Calculated properties

Within DFT-r2SCAN, an O atom (bonded to 1 In, 1 Ga and 1 Zn; 2.34 Å from the defect) at interstitial H (charge -1; as a hydroxyl; nearest metals Zn at 2.3 Å, In at 2.6 Å, In at 2.7 Å, In at 2.8 Å and Ga at 2.9 Å) in amorphous InGaZnO4 with a low mass density of 4.75 g cm⁻³ (remark: not checked against measurements; a learned potential made the glass; metals trap two of the electrons, and in HSE06 such forms are almost never as stable as charge +1; includes a lasting rearrangement of the glass; without the cell's charged background, about 0.2 eV higher per unit of positive charge; with the core hole its sign may differ) is found to have an initial-state O 1s core-level binding energy shift relative to the O average in the defect-free film of -0.16 eV and an initial-state ΔBE(O 1s) vs. the same atom without the defect of -0.07 eV.
Within DFT-r2SCAN, an O atom (bonded to 2 In and 1 Zn; 2.81 Å from the defect) at an O vacancy holding one H (charge +1; as H on metal; the missing O was bonded to 1 In, 1 Ga and 1 Zn; nearest metals Ga at 1.8 Å, Zn at 1.9 Å, In at 2.2 Å, In at 3.5 Å and Ga at 3.5 Å) in amorphous InGaZnO_x (In/Ga/Zn molar ratio 2/1/2) (remark: not checked against measurements; a learned potential made the glass; without the cell's charged background, about 0.2 eV higher per unit of positive charge; with the core hole its sign may differ) is found to have an initial-state O 1s core-level binding energy shift relative to the O average in the defect-free film of -0.74 eV and an initial-state ΔBE(O 1s) vs. the same atom without the defect of 0.15 eV.
An O atom (bonded to 2 In and 2 Ga; 3.75 Å from the defect) at interstitial H (charge -1; as a hydroxyl; nearest metals In at 2.7 Å, In at 2.7 Å, In at 3.0 Å, In at 3.3 Å and In at 3.5 Å) in amorphous InGaZnO_x (In/Ga/Zn molar ratio 3/1/1) was studied in DFT-r2SCAN (remark: not checked against measurements; a learned potential made the glass; it may ionize in a larger cell; metals trap two of the electrons, and in HSE06 such forms are almost never as stable as charge +1; without the cell's charged background, about 0.2 eV higher per unit of positive charge; with the core hole its sign may differ), where its initial-state O 1s core-level binding energy shift relative to the O average in the defect-free film equals -0.07 eV and its initial-state ΔBE(O 1s) vs. the same atom without the defect equals -0.03 eV.
An O atom (bonded to 2 In and 1 Ga; 2.41 Å from the defect) at interstitial H (charge -1; as a hydroxyl; nearest metals Ga at 2.4 Å, In at 2.5 Å, In at 2.8 Å, Ga at 2.9 Å and Ga at 3.0 Å) in amorphous In-Ga oxide (In:Ga = 1:2) was studied in DFT-r2SCAN (remark: not checked against measurements; a learned potential made the glass; it may ionize in a larger cell; metals trap two of the electrons, and in HSE06 such forms are almost never as stable as charge +1; without the cell's charged background, about 0.2 eV higher per unit of positive charge; with the core hole its sign may differ), where its initial-state O 1s core-level binding energy shift relative to the O average in the defect-free film equals -0.68 eV and its initial-state ΔBE(O 1s) vs. the same atom without the defect equals -0.26 eV.
An O atom (bonded to 1 In and 3 Zn; 3.90 Å from the defect) at an O vacancy holding two H (charge +2; as one H on metal and a hydroxyl; the missing O was bonded to 1 In, 1 Ga and 2 Zn; nearest metals In at 2.0 Å, Zn at 2.2 Å, Zn at 2.4 Å, Ga at 2.6 Å and Zn at 3.5 Å) in amorphous In-Ga-Zn oxide (In:Ga:Zn = 1:1:2) was studied in DFT-r2SCAN (remark: not checked against measurements; a learned potential made the glass; includes a lasting rearrangement of the glass; without the cell's charged background, about 0.2 eV higher per unit of positive charge; with the core hole its sign may differ), where its initial-state O 1s core-level binding energy shift relative to the O average in the defect-free film equals 0.17 eV and its initial-state ΔBE(O 1s) vs. the same atom without the defect equals 0.02 eV.
An O atom (bonded to 2 In and 2 Ga; 3.49 Å from the defect) at interstitial H (charge -1; as a hydroxyl; nearest metals Ga at 2.5 Å, Ga at 2.5 Å, Ga at 2.5 Å, In at 2.5 Å and Ga at 3.1 Å) in a-In-Ga-O (cation ratio In:Ga = 1:1) was studied in DFT-r2SCAN (remark: not checked against measurements; a learned potential made the glass; metals trap two of the electrons, and in HSE06 such forms are almost never as stable as charge +1; includes a lasting rearrangement of the glass; without the cell's charged background, about 0.2 eV higher per unit of positive charge; with the core hole its sign may differ), where its initial-state O 1s core-level binding energy shift relative to the O average in the defect-free film equals 0.25 eV and its initial-state ΔBE(O 1s) vs. the same atom without the defect equals -0.23 eV.
Within DFT-r2SCAN, an O atom (bonded to 3 In; 3.21 Å from the defect) at an O vacancy holding one H (charge -1; as H on metal; the missing O was bonded to 3 In; nearest metals In at 1.4 Å, In at 1.9 Å, In at 2.3 Å, In at 3.1 Å and In at 3.8 Å) in amorphous In2O3 (remark: not checked against measurements; a learned potential made the glass; metals trap two of the electrons, and in HSE06 such forms are almost never as stable as charge +1; without the cell's charged background, about 0.2 eV higher per unit of positive charge; with the core hole its sign may differ) is found to have an initial-state O 1s core-level binding energy shift relative to the O average in the defect-free film of -0.10 eV and an initial-state ΔBE(O 1s) vs. the same atom without the defect of -0.05 eV.
An O atom (bonded to 2 In and 2 Zn; 3.29 Å from the defect) at interstitial H (charge +1; as a hydroxyl; nearest metals Zn at 2.6 Å, In at 2.6 Å, In at 2.6 Å, Zn at 3.0 Å and Ga at 3.0 Å) in amorphous In-Ga-Zn oxide (In:Ga:Zn = 2:1:1) was studied in DFT-r2SCAN (remark: not checked against measurements; a learned potential made the glass; without the cell's charged background, about 0.2 eV higher per unit of positive charge; with the core hole its sign may differ), where its initial-state O 1s core-level binding energy shift relative to the O average in the defect-free film equals 0.71 eV and its initial-state ΔBE(O 1s) vs. the same atom without the defect equals 0.12 eV.